{"formula": "HfF4(100)", "case": "reaction Hf(OiPr)* + 3 F* → Hf vacancy + HfF3(OiPr)(g) at a top Hf atom (originally bonded to 6 F), in-plane supercell area: 1.52 nm2", "xc": "ωB97M-V//r2SCAN+rVV10", "remark": "not checked against measurements", "energy change on desorption of the etch product [eV]": 4.19}
{"formula": "surface-fluorinated monoclinic HfO2(-111) (F coverage: 18.3 atoms/nm²)", "case": "reaction HfBr4* → Hf vacancy + HfBr4(g) at a top Hf atom (originally bonded to already come out onto the surface, 6.3 Å from its site, and has 6 F), for a reconstructed variant of the surface, lateral cell area 1.31 nm²", "xc": "r2SCAN+rVV10", "remark": "not checked against measurements; a state may be metastable; the surface has many rebuilt forms, and lower ones may exist; the surface is metastable, as it has a lower form", "energy change on desorption of the etch product [eV]": 2.50}
{"formula": "non-crystalline Al2O3 with 7.2 F atoms per square nanometre", "case": "reaction Al(Me2amd)* + 2 F* → Al vacancy + AlF2(Me2amd)(g) (Me2amd = N,N'-dimethylacetamidinate) at a top Al atom (originally bonded to 2 O and 2 F), in-plane supercell area: 1.11 nm2", "xc": "RPBE//r2SCAN+rVV10", "remark": "not checked against measurements; one patch of a glass that a learned potential made; the surface is metastable, as it has a lower form", "energy change on desorption of the etch product [eV]": 1.04}
{"formula": "fluorinated β-Ga2O3(010) with 11.6×10¹⁴ F/cm²", "case": "reaction Ga(acnac)* + 2 F* → Ga vacancy + GaF2(acnac)(g) (acnac = 4-iminopent-2-en-2-olate) at a top Ga atom (originally bonded to 3 F and 2 O), in-plane supercell area: 1.37 nm2", "xc": "rev-vdW-DF2//r2SCAN+rVV10", "remark": "not checked against measurements; the surface is metastable, as it has a lower form", "energy change on desorption of the etch product [eV]": 4.15}
{"formula": "InF3(01-12)", "case": "reaction InH* + 2 F* → In vacancy + InHF2(g) at a top In atom (originally bonded to 6 F), in-plane supercell area: 1.17 nm2", "xc": "rev-vdW-DF2//r2SCAN+rVV10", "remark": "not checked against measurements; a state may be metastable", "energy change on desorption of the etch product [eV]": 3.22}
{"formula": "beta-ZrF4 (100)", "case": "reaction Zr(PMe3)2* + 4 F* → Zr vacancy + ZrF4(PMe3)2(g) at a top Zr atom (originally bonded to 6 F), in-plane supercell area: 1.54 nm2", "xc": "r2SCAN+rVV10", "remark": "not checked against measurements; a state may be metastable", "energy change on desorption of the etch product [eV]": 3.97}
{"formula": "CaF2(111)", "case": "reaction CaBr* + F* → Ca vacancy + CaFBr(g) at a top Ca atom (originally bonded to 7 F), in-plane supercell area: 1.52 nm2", "xc": "HSE06-D3(BJ)//r2SCAN+rVV10", "remark": "not checked against measurements", "energy change on desorption of the etch product [eV]": 6.44}
{"formula": "MgF2(110)", "case": "reaction Mg(hfac)* + F* → Mg vacancy + MgF(hfac)(g) at a top Mg atom (originally bonded to 5 F), 1.58 nm² cell", "xc": "rev-vdW-DF2//r2SCAN+rVV10", "remark": "not checked against measurements", "energy change on desorption of the etch product [eV]": 5.05}
{"formula": "CoCl2(10-14)", "case": "reaction Co(CO)2* + 2 Cl* → Co vacancy + CoCl2(CO)2(g) at a top Co atom (originally bonded to 5 Cl), in-plane supercell area: 1.49 nm2", "xc": "r2SCAN+rVV10", "remark": "not checked against measurements; another spin state is close in energy", "energy change on desorption of the etch product [eV]": 1.66}
{"formula": "SrF2(111)", "case": "reaction Sr(OCH3)* + F* → Sr vacancy + SrF(OCH3)(g) at a top Sr atom (originally bonded to 7 F), in-plane supercell area: 1.29 nm2", "xc": "RPBE//r2SCAN+rVV10", "remark": "not checked against measurements", "energy change on desorption of the etch product [eV]": 4.78}
{"formula": "amorphous AlF3 model", "case": "reaction Al(C2H5)3* → Al vacancy + Al(C2H5)3(g) at a top Al atom (originally bonded to 5 F), in-plane supercell area: 1.39 nm2", "xc": "r2SCAN+rVV10", "remark": "not checked against measurements; a state may be metastable; one site of one small amorphous model", "energy change on desorption of the etch product [eV]": 2.25}
{"formula": "Cl-covered monoclinic HfO2(-111), 9.2 Cl atoms/nm²", "case": "reaction HfH4* → Hf vacancy + HfH4(g) at a top Hf atom (originally bonded to 4 O and 3 Cl), in-plane supercell area: 1.31 nm2", "xc": "RPBE//r2SCAN+rVV10", "remark": "not checked against measurements; includes the strain of a crowded layer; may include a rearrangement of the surface", "energy change on desorption of the etch product [eV]": 4.40}
{"formula": "bare wurtzite ZnO(10-10)", "case": "reaction ZnCl2(NH3)2* + 2 H* (on O) → Zn vacancy holding 2 H + ZnCl2(NH3)2(g) at a top Zn atom (originally bonded to 3 O), 1.34 nm² cell", "xc": "HSE06-D3(BJ)//r2SCAN+rVV10", "remark": "not checked against measurements; a state may be metastable", "energy change on desorption of the etch product [eV]": 3.79}
{"formula": "fluorinated bixbyite In2O3(111), with 3.4 F per nm²", "case": "reaction InCl* + 2 F* → In vacancy + InF2Cl(g) at a top In atom (originally bonded to 3 O and 3 F), 1.78 nm² cell", "xc": "HSE06-D3(BJ)//r2SCAN+rVV10", "remark": "not checked against measurements", "energy change on desorption of the etch product [eV]": 6.02}
{"formula": "MgCl2(10-14)", "case": "reaction Mg(CH3CN)2* + 2 Cl* → Mg vacancy + MgCl2(CH3CN)2(g) at a top Mg atom (originally bonded to 5 Cl), in-plane supercell area: 1.56 nm2", "xc": "r2SCAN+rVV10", "remark": "not checked against measurements; a state may be metastable", "energy change on desorption of the etch product [eV]": 2.96}
{"formula": "LaCl3(10-10)", "case": "reaction La(CO)* + 3 Cl* → La vacancy + LaCl3(CO)(g) at a top La atom (originally bonded to 8 Cl), in-plane supercell area: 1.96 nm2", "xc": "RPBE//r2SCAN+rVV10", "remark": "not checked against measurements", "energy change on desorption of the etch product [eV]": 2.05}
{"formula": "Ru(0001) with a single adatom", "case": "reaction RuCl2(CO)3* → RuCl2(CO)3(g) at the added Ru atom (originally bonded to 3 Ru), in-plane supercell area: 1.57 nm2", "xc": "rev-vdW-DF2//r2SCAN+rVV10", "remark": "not checked against measurements; a ligand lies nearer to the terrace than to the adatom; a state may be metastable; its electronic state is in doubt", "energy change on desorption of the etch product [eV]": 4.37}
{"formula": "sixfold-coordinated site on GaF3(01-12)", "case": "reaction Ga(CH3)2* + F* → Ga vacancy + GaF(CH3)2(g) at a top Ga atom (originally bonded to 6 F), in-plane supercell area: 2.01 nm2", "xc": "HSE06-D3(BJ)//r2SCAN+rVV10", "remark": "not checked against measurements; a state may be metastable", "energy change on desorption of the etch product [eV]": 3.15}
{"formula": "fluorinated (110) face of rutile-phase SnO2 carrying 9.3 fluorine atoms per square nanometer", "case": "reaction Sn(OCH3)* + 3 F* → Sn vacancy + SnF3(OCH3)(g) at a top Sn atom (originally bonded to 5 O and 1 F), in-plane supercell area: 1.29 nm2", "xc": "r2SCAN+rVV10", "remark": "not checked against measurements; a state may be metastable; sensitive to the slab's thickness", "energy change on desorption of the etch product [eV]": 5.96}
{"formula": "β-ZrF4(-111)", "case": "reaction Zr(hfac)4* → Zr vacancy + Zr(hfac)4(g) at a top Zr atom (originally bonded to 6 F), 1.80 nm² cell", "xc": "r2SCAN+rVV10", "remark": "not checked against measurements; crowded by its periodic images", "energy change on desorption of the etch product [eV]": 1.21}
{"formula": "CuCl2(001)", "case": "reaction Cu(NH3)* + 2 Cl* → Cu vacancy + CuCl2(NH3)(g) at a top Cu atom (originally bonded to 4 Cl), in-plane supercell area: 1.67 nm2", "xc": "rev-vdW-DF2//r2SCAN+rVV10", "remark": "not checked against measurements; a lower magnetic state may exist; its electronic state is in doubt", "energy change on desorption of the etch product [eV]": 1.90}
{"formula": "bare NiO(100)", "case": "reaction Ni(acac)2* + 2 H* (on O) → Ni vacancy holding 2 H + Ni(acac)2(g) at a top Ni atom (originally bonded to 5 O), 1.38 nm² cell", "xc": "RPBE//r2SCAN+rVV10", "remark": "not checked against measurements; another spin state is close in energy; crowded by its periodic images", "energy change on desorption of the etch product [eV]": -1.21}
{"formula": "YF3(010)", "case": "reaction Y(hfac)* + 2 F* → Y vacancy + YF2(hfac)(g) at a top Y atom (originally bonded to 8 F), in-plane supercell area: 1.66 nm2", "xc": "r2SCAN+rVV10", "remark": "not checked against measurements", "energy change on desorption of the etch product [eV]": 6.05}
{"formula": "NiCl2(10-14)", "case": "reaction Ni* + 2 Cl* → Ni vacancy + NiCl2(g) at a top Ni atom (originally bonded to 5 Cl), in-plane supercell area: 1.44 nm2", "xc": "r2SCAN+rVV10", "remark": "not checked against measurements", "energy change on desorption of the etch product [eV]": 3.42}